HSE gives TiV3C2N2 in I4/mmm (on the lattice of TiNb3C2N2) a density of states within about 0.2 eV of the Fermi energy of 0.608 states/eV per atom.
TPSS gives rock-salt InSe in Fm-3m (+1.5% biaxial strain in the (001) plane) a density of states within about 0.2 eV of the Fermi energy of 0.490 states/eV per atom and a Fermi velocity averaged over the Fermi surface of 8.208 10⁵ m/s.
rMS-RPBEl gives HfLuN in P-6m2, no. 187 a density of states within about 0.2 eV of the Fermi energy of 0.376 states/eV per atom.
r²SCAN gives Mo4Se3 in R-3m (on the lattice of Bi4Se3) a density of states within about 0.2 eV of the Fermi energy of 0.371 states/eV per atom, a spin polarization near the Fermi level of 56.07 % and a maximum spin magnetic moment on a single atom of 2.709 μ_B.
r²SCAN predicts that ZrHf₂CN in R3m, no. 160 has a density of states within about 0.2 eV of the Fermi energy of 0.608 states/eV per atom, an orientationally averaged unscreened plasma frequency of 3.071 eV, an ab-plane unscreened plasma frequency of 3.174 eV, a Drude plasma energy ħω_p along the c axis of 2.853 eV, a directionally averaged resistivity–mean free path product of 15.26 10⁻¹⁶ Ω m² and a basal-plane resistivity scaling figure of merit (ρ0λ) of 14.52 10⁻¹⁶ Ω m².
r²SCAN gives SnAuNi in I4/mmm, no. 139 (-0.75% uniaxial strain along [100]) a density of states within about 0.2 eV of the Fermi energy of 0.637 states/eV per atom, a strain energy of 0.311 meV/atom and a uniaxial tensile stress (negative in compression) of -0.755 GPa.
BEEF-vdW predicts that Zn₂AgMg in I4/mmm, no. 139 has a density of states within about 0.2 eV of the Fermi energy of 0.325 states/eV per atom and a Fermi velocity averaged over the Fermi surface of 10.25 10⁵ m/s.
GGA-PBEsol predicts that NiPdCaP₂ in I-4m2, no. 119 has a density of states within about 0.2 eV of the Fermi energy of 0.416 states/eV per atom, a Hill shear modulus of 60.65 GPa, a Hill-averaged Young's modulus of 157.3 GPa, an elastic stiffness constant C11 of 208.6 GPa, an elastic stiffness constant C12 of 63.45 GPa and an elastic stiffness constant C13 of 98.60 GPa.
r²SCAN+rVV10 predicts that V₂B₃ in Cmcm, no. 63 has a density of states within about 0.2 eV of the Fermi energy of 0.374 states/eV per atom.
optB86b-vdW gives ordered TiSb₀.₅P₀.₅ in P6₃/mmc, no. 194 (on the lattice of Zr2SbP) a density of states within about 0.2 eV of the Fermi energy of 0.535 states/eV per atom.
r²SCAN gives In₃NSb₂ in I-4m2, no. 119 a density of states within about 0.2 eV of the Fermi energy of 0.210 states/eV per atom.
LDA predicts that In3AlPSb3 in P3m1 (on the lattice of In3AlPAs3) has a density of states within about 0.2 eV of the Fermi energy of 0.123 states/eV per atom.
HISS gives GaRu₂P in P4/mmm, no. 123 (on the lattice of Ru2AlP) a density of states within about 0.2 eV of the Fermi energy of 0.140 states/eV per atom.
HSE predicts that PdZnSb2 in P-3m1 has a density of states within about 0.2 eV of the Fermi energy of 0.333 states/eV per atom and a Fermi velocity averaged over the Fermi surface of 6.701 10⁵ m/s.
SCAN+rVV10 gives OsTlOCl4 in C2/m (+1% biaxial strain in the (100) plane) a density of states within about 0.2 eV of the Fermi energy of 0.443 states/eV per atom.
TM gives Sn₂Ag₂Ba in I4/mmm, no. 139 (+0.75% biaxial strain in the (100) plane) a density of states within about 0.2 eV of the Fermi energy of 0.367 states/eV per atom, a strain energy of 0.858 meV/atom and an average in-plane stress (tensile positive) of 0.851 GPa.